Simulation summary

We ran DFT (PBEsol) on PdZrSi₂ (P2₁/m, No. 11) (external pressure of 6 GPa) and found that its cell volume per atom is 16 Å3/atom.
We ran PBE+U on MnLi₂Si₂O₆ (C2/c, No. 15) and found that its cell volume per atom is 12 Å3/atom.